Calculated properties

compound  space group  functional  result
calcium lutetium oxide Ca3Lu4O9  R3  PBEsol  Voigt–Reuss–Hill shear modulus 51.62 GPa; polycrystalline Young's modulus (Hill) 136.9 GPa; C11 222.9 GPa; C12 105.4 GPa
intermetallic ScCuIn  P63/mmc  PET-OMat-S (machine-learned potential)  Voigt–Reuss–Hill shear modulus 37.98 GPa; polycrystalline Young's modulus (Hill) 98.31 GPa; C11 152.9 GPa; C12 75.68 GPa; C13 43.36 GPa; C33 107.8 GPa
intermetallic CrCo5Al4  P4/mmm  PET-OMat-S (machine-learned potential)  Voigt–Reuss–Hill shear modulus 105.2 GPa; polycrystalline Young's modulus (Hill) 264.6 GPa; C11 278.1 GPa; C12 136.5 GPa; C13 136.5 GPa; C33 265.3 GPa
PdNiAu2Sn6  P21/c  MACE-MPA-0 (machine-learned potential)  Voigt–Reuss–Hill shear modulus 16.06 GPa; polycrystalline Young's modulus (Hill) 43.97 GPa; ν_VRH 0.369; polycrystalline P-wave velocity 2.873 km/s; vt (polycrystal) 1.309 km/s; θD from the mean sound velocity 155.5 K
ordered In0.25Ga0.75S  Cm  PET-OMat-S+D3(BJ) (machine-learned potential)  Voigt–Reuss–Hill shear modulus 20.73 GPa; polycrystalline Young's modulus (Hill) 51.45 GPa; highest Γ-point phonon frequency of the simulation cell 346.9 cm^-1; mixing enthalpy with respect to P63/mmc GaS and P63/mmc InS 18.57 meV per atom; ν_VRH 0.241
Zn10STe9  Cm  PBEsol  Voigt–Reuss–Hill shear modulus 24.70 GPa; polycrystalline Young's modulus (Hill) 63.95 GPa; ν_VRH 0.295
RuNi2Cu2  R-3m  SevenNet-0 (machine-learned potential)  Voigt–Reuss–Hill shear modulus 46.59 GPa; polycrystalline Young's modulus (Hill) 127.7 GPa; C11 237.3 GPa; C12 133.3 GPa; C13 115.7 GPa; C33 276.6 GPa
barium strontium sulfide BaSr2S3  C2/c  HSE06  Voigt–Reuss–Hill shear modulus 30.65 GPa; polycrystalline Young's modulus (Hill) 75.93 GPa; ν_VRH 0.239; polycrystalline P-wave velocity 4.809 km/s; vt (polycrystal) 2.818 km/s; θD from the mean sound velocity 301.7 K